DFT results

[RPBE] the Σ41 (540)[001] symmetric tilt grain boundary in fcc Ag (remark: the same calculation in r2SCAN missed its lab check; a lower structure may exist; may depend on the cell's size): grain boundary energy = 0.267 J/m²
[RPBE//r²SCAN+rVV10] clean Si(001)-(2×1) surface, reaction PH3(g) → PH2* + H* (dissociative adsorption; PH2 goes to the Si atom and H to the Ga atom) at the two atoms of one dimer (bare Si and bare Ga), surface cell area 2.36 nm² (remark: not checked against measurements): reaction energy (from the separated reactants to the product) = -0.89 eV
[r²SCAN+rVV10] Mo(110) bearing 3.6 terrace F per nm², etch step *MoF3 + *F → MoF4(g) (the Mo is an adatom, and takes F from the terrace), surface unit cell of 1.12 nm² (remark: a structure isn't fully relaxed): Bader charge of the reacting F atom at the transition state = -0.75 e
[rev-vdW-DF2//r²SCAN+rVV10] mixed H/F-terminated Si(100)-(2×1), made from the one-H-per-dimer-atom surface by replacing 1.7 H per nm² with F, reaction H(surface) + 1/2 F2(g) → F(surface) + 1/2 H2(g), surface unit cell of 1.18 nm² (remark: r2SCAN+rVV10 missed its lab check on metals): mean reaction energy (from zero up to this coverage) = -3.69 eV
[HSE06 at r²SCAN's lattice] GaN, substitutional Mg on the Ga site next to H in an interstitial position, charge 0, Cs symmetry, local vibrational mode: the highest of 4, mainly a stretch of N-H: harmonic wavenumber = 3344 cm-1
[r²SCAN+rVV10] Mo(CO)6 on amorphous SiO2 with fluorine at 4.1 per nm², molecularly adsorbed at 0.69 per nm² (remark: one small patch, and a learned potential made the glass; the surface is metastable, as it has a lower form): deformation energy of the surface = 0.02 eV, deformation energy of the adsorbate = 0.04 eV, interaction energy of the deformed adsorbate and surface = -0.72 eV, nonlocal dispersion term of the adsorption energy = -0.50 eV
[GGA-PBEsol] perovskite SrHfO3 with 2 Ba for Sr in 8 formula units, one quasi-random cell, stress-free, space group P21/m (remark: not checked against measurements): calculated band gap = 3.99 eV
[DFT-LDA] Sc-doped wurtzite AlN with Sc on 41.7% of cation sites, (0001) film, ε_xx = ε_yy = -3%, single SQS cell (Al28Sc20N48) (remark: the same calculation in r2SCAN+rVV10 missed its lab check): electromechanical coupling kt² = 13.5 %
[ωB97M-V//ωB97X-D3(BJ)] gas-phase dissociative ionization e⁻ + SnH3(OiPr) → SnH3⁺ + OiPr + 2 e⁻ (remark: not checked against measurements): thermochemical threshold energy at 0 K = 10.86 eV
[PBEsol on HSE06 geometries] ZnGaInO4 (P2/m, #10), Zn antisite on the Ga site, Ga and Zn ordered in rows, charge +1, spin 1, about Cs symmetry, nucleus: Zn with 5 O at 1.93 to 2.18 Å, part of the defect, 2.07 Å from the atom with the most spin: net spin on the atom (in its Voronoi cell) = 0.051 electrons
[r²SCAN] non-crystalline In2O3, 12 O atoms (those within 4 Å of the defect) at an O vacancy (charge +2; the missing O was bonded to 3 In; nearest metals In at 2.5 Å, In at 2.9 Å, In at 3.2 Å, In at 3.6 Å and In at 3.8 Å) (remark: not checked against measurements; a learned potential made the glass; includes a lasting rearrangement of the glass; without the cell's charged background, about 0.2 eV higher per unit of positive charge): mean initial-state O 1s binding-energy shift (relative to the same atoms without the defect) = -0.02 eV
[ωB97X-D3(BJ)] gaseous PtO(OH)2⁺, doublet, cation of: dihydroxooxoplatinum: Hirshfeld charge on the Pt atom = 0.92 e, Hirshfeld charge on the lone O on the central Pt = -0.03 e, Hirshfeld charge on each hydroxo ligand = 0.05 e, Hirshfeld spin population on the Pt atom = 0.31, Hirshfeld spin population on the lone O on the central Pt = 0.73, Hirshfeld spin population on each hydroxo ligand = -0.02